{"formula": "monoclinic V5Ag7O12", "sg": "C2", "xc": "r2SCAN meta-GGA", "largest on-site spin moment [μ_B]": 1.870}
{"formula": "orthorhombic Ca8MnGe2O14", "sg": "Imm2", "xc": "r2SCAN meta-GGA", "largest on-site spin moment [μ_B]": 2.790}
{"formula": "rhombohedral Mg3NiRhO6", "sg": "R-3c", "xc": "r2SCAN meta-GGA", "largest on-site spin moment [μ_B]": 1.620}
{"formula": "orthorhombic AgFeF4", "sg": "Cmmm", "case": "-1.5% uniaxial strain along [100], other dimensions held", "xc": "PBE+U", "largest on-site spin moment [μ_B]": 4.273, "energy relative to the unstrained structure [meV atom⁻¹]": 1.340, "uniaxial normal stress (compression negative) [GPa]": -2.060}
{"formula": "tetragonal K2CaV4O12", "sg": "P4/mmm", "xc": "PBE+U", "largest on-site spin moment [μ_B]": 0.000}
{"formula": "orthorhombic MgCoO2", "sg": "Pmc2_1", "xc": "revPBE", "largest on-site spin moment [μ_B]": 2.284}
{"formula": "monoclinic Zr2Ni3O8", "sg": "C2/c", "xc": "PBE+U", "largest on-site spin moment [μ_B]": 1.660}
{"formula": "tetragonal CuSnO2", "sg": "I4mm", "xc": "r2SCAN meta-GGA", "remark": "doubtful", "largest on-site spin moment [μ_B]": 0.557}
{"formula": "rhombohedral Cr6MoO12", "sg": "R-3", "xc": "r2SCAN meta-GGA", "largest on-site spin moment [μ_B]": 2.920}
{"formula": "monoclinic CoNiO2", "sg": "P2/m", "xc": "r2SCAN meta-GGA", "largest on-site spin moment [μ_B]": 2.587}
{"formula": "tetragonal K3MnF5", "sg": "P4/mbm", "xc": "r2SCAN meta-GGA", "largest on-site spin moment [μ_B]": 4.520}
{"formula": "GeCrTe3", "case": "2D sheet, +4% biaxial strain in its plane", "xc": "DFT (PBEsol)", "largest on-site spin moment [μ_B]": 3.132}
{"formula": "tetragonal K2MnAs2O7", "sg": "P-42_1m", "xc": "r2SCAN meta-GGA", "largest on-site spin moment [μ_B]": 4.510}
{"formula": "cubic K2SrNiN6O12", "sg": "Fm-3", "xc": "r2SCAN meta-GGA", "largest on-site spin moment [μ_B]": 1.477}
{"formula": "monoclinic CaCrSiO5", "sg": "C2/c", "xc": "PBE+U", "largest on-site spin moment [μ_B]": 2.200}
{"formula": "monoclinic NaCrO2", "sg": "C2/m", "xc": "AM05+U", "largest on-site spin moment [μ_B]": 2.878}
{"formula": "Pb2MnHgO4", "sg": "P4/mmm", "case": "at 2.5 GPa", "xc": "RPBE", "largest on-site spin moment [μ_B]": 2.493}
{"formula": "rhombohedral CrAuO2", "sg": "R-3m", "case": "at 10 GPa", "xc": "PBEsol+U", "largest on-site spin moment [μ_B]": 2.454}
{"formula": "monoclinic SrPtCoAs2", "sg": "P2_1/c", "xc": "DFT (PBE)", "largest on-site spin moment [μ_B]": 0.020}
{"formula": "orthorhombic MnGe3S2Se2", "sg": "Imm2", "xc": "DFT (PBEsol)", "largest on-site spin moment [μ_B]": 4.198}
{"formula": "cubic V2Ru2O7", "sg": "Fd-3m", "xc": "PBE+U", "largest on-site spin moment [μ_B]": 2.020}
{"formula": "tetragonal Hf2NbTiO8", "sg": "I-42m", "xc": "HSE06 hybrid DFT", "largest on-site spin moment [μ_B]": 0.803}
{"formula": "hexagonal Sr3RuMn2O9", "sg": "P6_3/mmc", "xc": "PBE+U", "largest on-site spin moment [μ_B]": 3.420}
{"formula": "VOBr", "case": "2D sheet, +2% biaxial strain in its plane", "xc": "HSE06 hybrid DFT", "largest on-site spin moment [μ_B]": 1.543}